DFT results

r2SCAN+rVV10 predicts that adsorption system of Pt(PF₃)₄ on hydroxylated Al₂O₃(0001) (α phase), 15.3 bridging OH nm^-2 (adsorbed as the whole molecule, 0.73 per square nanometre) (remark: not checked against measurements) has an adsorption energy, negative when adsorption is favourable of -0.78 eV.
r2SCAN with HSE06 band edges predicts that the point defect P_N in YAl₃N₄ in Cm (ordered alloy, 2a site coordinated by 4 Al at an average distance of 2.02 Å, Δμ_P = 0 eV and Δμ_N = 0 eV relative to the elemental phases) (remark: not checked against measurements) has an energy of formation for net charge 0 with the electron chemical potential at the VBM of 0.81 eV and a defect formation energy with EF halfway between the VBM and CBM of 0.81 eV.
rev-vdW-DF2 gives solid Fe(C5H4Me)2 (molecular crystal in the P21/c structure, primitive cell of 4 formula units) a mass per unit volume of 1.515 g/cm^3 and a unique-axis lattice constant of 7.394 Å.
B3LYP-D4/C-PCM with 12 explicit outer waters gives the aqueous species AuBr₂(H₂O)₂⁺ (singlet square-planar complex) an av. Au–Br bond distance of 2.427 Å, an average gold–water bond length of 2.068 Å, a hydrogen-bond number NHB (donor: solute, acceptor: outer waters) of 4 and a no. of H-bonds accepted from outer H₂O of 1.
ωB97X-D3(BJ) predicts that gaseous AlH2(OH2)⁻ (singlet, in loosely held pieces, anion of: aquadihydridoaluminium) has a net atomic charge of aluminum in the Hirshfeld scheme of -0.34 e.
LAK on r2SCAN geometries gives a Zn atom (bonded to 4 O; 2.98 Å from the defect) at an O vacancy holding two H (charge +2; as one H on metal and a hydroxyl; the missing O was bonded to 2 In and 1 Zn; nearest metals In at 2.0 Å, Zn at 2.5 Å, Zn at 2.8 Å, Zn at 3.7 Å and Ga at 4.0 Å) in low-density a-InGaZnO₄ (ρ = 4.75 g/cm³) (remark: such values missed their lab check; a learned potential made the glass; includes a lasting rearrangement of the glass) a C_Q (e²qQ/h) of ⁶⁷Zn of 20.4 MHz.
one-shot HSE06 on r2SCAN+rVV10 orbitals and geometries predicts that a free-standing (010) slab of polar orthorhombic (Pca21) ZrO₂ with 8 cation layers (c-axis polarization, 2 H₂O added to each side of the slab, in-plane cell area 27 Å²) (remark: not checked against measurements; sensitive to the arrangement of H) has an ionisation potential shift relative to the clean slab (measured from the bulk valence band maximum, averaged over the two faces) of -0.41 eV.
HSE06 (relaxed in HSE06) predicts that interstitial H in amorphous In-Zn-O with an In/Zn atomic ratio of 1/2 (simulation cell of 156 atoms, sample ID 6) (remark: a learned potential made the glass; not checked against measurements; the RPA puts such levels lower in energy) has a (+1/-1) transition level below the conduction band minimum (most stable site for each charge state, hydride only for charge -1) of -0.91 eV and a thermodynamic (+1/-1) level measured downwards from the conduction band minimum, with the site optimized separately for each charge state of -0.86 eV.
optB88-vdW//rev-vdW-DF2 gives *CH₂C(NH₂)NH₂ → *CH₂C(NH)NH₂ + *H on the Ni/Si-terminated NiSi(111) facet (remark: not checked against measurements) a reaction energy with each species adsorbed separately of -0.57 eV.
r2SCAN+rVV10 gives the reaction O-H* + Ru(tmm)(CO)3 → O-Ru(CO)3(tmm·H)* (Ru(tmm)(CO)3 = tricarbonyl(trimethylenemethane)ruthenium) at a full inhibitor layer of trimethoxy(propyl)silane (bound by Si(nPr)(OMe)3 + H* → SiC5H13O2* + CH4O; 2.0 per nm²), less one molecule per cell, on amorphous WO₃ slab with a surface OH density of 4.1 per nm², modeling the native oxide on tungsten (A = 1.46 nm² per cell) (remark: not checked against measurements; an unconfirmed saddle; one patch of a glass that a learned potential made) a transition-state level, with the zero of energy at the separated reactants of 0.12 eV, an energy barrier with respect to the adsorbed state of 0.94 eV and a transition-state energy difference between the inhibited and uninhibited surfaces (inhibited − uninhibited, each at its best site) of -0.10 eV.
r2SCAN predicts that the Ti-terminated rock-salt TiN(111) / MnP-type NiSi(010) junction (listed from the bottom up, matched at 15:4 surface cells, strained by up to 3%, each crystal's close-packed rows turned from the last one's by 6°) (remark: this method missed its lab check; an idealized interface) has a work of adhesion (W_adh) between the lower TiN slab and the upper NiSi slab of 4.16 J/m^2.
DD-RSH-CAM gives Si on Li's site in ferroelectric LiTaO3 in R3c a ZPL position for hole capture by a center of charge +2 of 5.82 eV, a Franck–Condon shift for hole capture at charge +2 of 0.63 eV, an average vibrational quantum for hole capture by a center of charge +2 of 97 meV, a Huang–Rhys factor (lower bound) for hole capture in the +2 charge state of 6.5, a classical activation energy for non-radiative capture of a hole by the defect with charge +2 of 10.65 eV and an emission peak energy for radiative hole capture in charge state +2 of 5.19 eV.
r2SCAN+rVV10//rev-vdW-DF2 predicts that Hdmap adsorbed on Al-terminated θ-CuAl2(001) (Hdmap: 1-dimethylamino-2-propanol) (remark: the same calculation in rev-vdW-DF2 missed its lab check on binding energies) has a free energy of adsorption with harmonic vibrational contributions at 200 °C and 10 Pa of 0.06 eV, a free energy of adsorption with harmonic vibrational contributions at 300 °C and 10 Pa of 0.35 eV and a free energy of adsorption with harmonic vibrational contributions at 400 °C and 10 Pa of 0.64 eV.
r2SCAN-D4//ωB97X-D3(BJ) predicts that the TiBr₂ + O⁻ channel of DEA to gaseous TiOBr₂ (remark: not checked against measurements) has a thermochemical threshold Eth(0 K) of 5.34 eV.
scalar-relativistic CCSD(T) gives a pair of neutral Ag and Hg atoms in vacuum (pair energy minus the sum of the isolated-atom energies, lowest state found) (remark: not checked against measurements; less sure, as one determinant describes the pair poorly) an interatomic potential at 1 Å of 313.1 eV.
r2SCAN+rVV10 gives a metal-ferroelectric-metal stack of (001)-oriented P4mm PbTiO₃ and Pt(001) electrodes at zero bias (17 cation planes thick, ending in TiO2, fcc Pt strained to fit the film, abrupt single-domain model, with Sn in place of all the outermost cations at its top interface, polarized toward the top interface, at the interface that the polarization points toward) (remark: not checked against measurements) a number of contacts from film Sn to electrode Pt, normalized by interface area of 26.6 per nm², a shortest distance from a film tin atom to an electrode platinum atom of 2.93 Å and an average Sn–Pt contact length (Sn in the film, Pt in the electrode) of 2.93 Å.
PBE0-D3(BJ)//ωB97X-D3(BJ) predicts that the gas-phase dissociative electron attachment e⁻ + ZnMe(OSiMe3) → ZnMe + OSiMe3⁻ (remark: not checked against measurements) has a thermochemical threshold Eth(0 K) of 1.68 eV.
HSE06-D3//r2SCAN+rVV10 predicts that XeF₂ on F-terminated wurtzite ZnO(101̄0), 11.9 F per nm² (coverage 0.75 per nm², reacted: split into XeF (on O) and F (on Zn), 1 Xe-F bond opened) (remark: not checked against measurements; the surface is metastable, as it has a lower form; other products may be lower) has a reactive adsorption energy from the gas (negative if exothermic) of -0.99 eV.
r2SCAN ΔSCF on HSE06 geometries gives an O atom (bonded to 1 Al at 1.80 Å and 2 Hf at 2.00 to 2.28 Å; 4.4 Å from the defect's centre; 1.4 Å into the amorphous HfO2 from the interface) at an O vacancy (charge +2; 1.0 Å into the amorphous Al2O3 from the interface) in a stack of a-HfO₂/a-Al₂O₃ stack (remark: atoms' shifts narrowly missed their lab check; one small model of the interface; includes a wider rearrangement of the stack) an O 1s CLS vs. the same atom with the defect absent of 0.38 eV.
r2SCAN gives a (211)-oriented aluminum surface in Fm3̄m (Al atom 2.41 Å beneath the top atom of a relaxed 1×1 slab, 15.5 Å thick, cleaved across a 0.81 Å interlayer gap) an outward relaxation relative to the bulk-terminated position of -0.06 Å, an in-plane shift Δr∥ from the bulk lattice site of 0.01 Å, a Bader effective charge Q of -0.04 e and a nearest-neighbor Al-Al distance of 2.771 Å.
rev-vdW-DF2 gives CCHC adsorbed on Ir(211) a Bader charge on the adsorbate (net) of -0.61 e, a Δφ on adsorption at 1.09 nm² per adsorbate of -0.20 eV and a top harmonic vibrational frequency of the adsorbed species of 3075 1/cm.
PBEsol predicts that a 6-atom W cluster on monolayer h-BN (unreacted with the surface) (remark: the same calculation in r2SCAN+rVV10 missed its lab check) has an energy of the heaped or upright form less the flat-lying form of -3.26 eV.
RPBE on r2SCAN+rVV10 geometries gives an orthorhombic (Pca2_1) ZrO₂(001) ferroelectric capacitor with Mo(110) electrodes at zero bias (single-domain ferroelectric 6 cation planes thick, misfit taken up by straining bcc Mo, abrupt interfaces, taking P = 0 for cubic fluorite) (remark: the same calculation in r2SCAN+rVV10 missed its lab check; the film is so thin that its interfaces distort its middle; includes any change in the interface's bonding) a change in the interfacial barrier EC − EF on ferroelectric switching (P away from minus toward the electrode) of 0.09 eV.
HSE06-D3(BJ)//r2SCAN+rVV10 gives the reaction Cl* + GeH4 → H* + GeH3Cl on Si(100)-2×1:Cl, with a single Cl on every dimer atom (A = 1.18 nm² per cell) (remark: r2SCAN+rVV10 missed its lab check on barriers) an energy barrier with respect to the adsorbed state of 1.60 eV and a transition-state level, with the zero of energy at the separated reactants of 1.42 eV.